Mg<sub>3</sub>Lu<sub>3</sub>Ir<sub>2</sub>Au in P-62m, no. 189 by PET-MAD-S 1.6 (machine-learned potential) => Voigt–Reuss–Hill shear modulus 33.23 GPa, Young's modulus (Voigt–Reuss–Hill average) 89.13 GPa, c<sub>11</sub> 130.5 GPa, c<sub>12</sub> 61.61 GPa, c<sub>13</sub> 85.92 GPa, c<sub>33</sub> 114.9 GPa
MgSc<sub>2</sub>Hf in R-3m, no. 166 by SevenNet-0 (machine-learned potential) => Voigt–Reuss–Hill shear modulus 13.78 GPa, Young's modulus (Voigt–Reuss–Hill average) 38.09 GPa, c<sub>11</sub> 64.28 GPa, c<sub>12</sub> 40.10 GPa, c<sub>13</sub> 48.89 GPa, c<sub>33</sub> 98.07 GPa
MnB<sub>2</sub>TiO<sub>6</sub> in R-3, no. 148 by PBEsol => Voigt–Reuss–Hill shear modulus 75.66 GPa, Young's modulus (Voigt–Reuss–Hill average) 194.1 GPa, c<sub>11</sub> 325.1 GPa, c<sub>12</sub> 105.4 GPa
half-Heusler TiCoAs by PBEsol => Voigt–Reuss–Hill shear modulus 97.24 GPa, Young's modulus (Voigt–Reuss–Hill average) 247.3 GPa, c<sub>11</sub> 303.9 GPa, c<sub>12</sub> 119.1 GPa, c<sub>44</sub> 100.6 GPa, Poisson's ratio (Hill) 0.272
AgHg<sub>2</sub>InS<sub>4</sub> in I-42m, no. 121 by PET-MAD-S 1.6 (machine-learned potential) => Voigt–Reuss–Hill shear modulus 11.25 GPa, Young's modulus (Voigt–Reuss–Hill average) 31.56 GPa, c<sub>11</sub> 62.23 GPa, c<sub>12</sub> 52.20 GPa, c<sub>13</sub> 50.15 GPa, c<sub>33</sub> 60.25 GPa
Mg<sub>2</sub>PdAl in P6<sub>3</sub>/mmc, no. 194 by PET-MAD-S 1.6 (machine-learned potential) => Voigt–Reuss–Hill shear modulus 44.61 GPa, Young's modulus (Voigt–Reuss–Hill average) 113.0 GPa, c<sub>11</sub> 147.2 GPa, c<sub>12</sub> 72.69 GPa, c<sub>13</sub> 38.19 GPa, c<sub>33</sub> 140.0 GPa
PdPt<sub>3</sub>Te<sub>8</sub> in R-3, no. 148 by MACE-MPA-0 (machine-learned potential) => Voigt–Reuss–Hill shear modulus 24.95 GPa, Young's modulus (Voigt–Reuss–Hill average) 66.92 GPa, c<sub>11</sub> 100.3 GPa, c<sub>12</sub> 52.89 GPa, c<sub>13</sub> 54.91 GPa, c<sub>33</sub> 105.4 GPa
LiLuRhSb in Imm2 by r2SCAN => Voigt–Reuss–Hill shear modulus 56.99 GPa, Young's modulus (Voigt–Reuss–Hill average) 145.9 GPa, Poisson's ratio (Hill) 0.280, polycrystalline longitudinal elastic wave velocity v<sub>l</sub> 4.385 km s⁻¹, transverse sound velocity v<sub>t</sub> of the polycrystalline aggregate 2.425 km s⁻¹, Debye temperature from elastic constants 310.3 K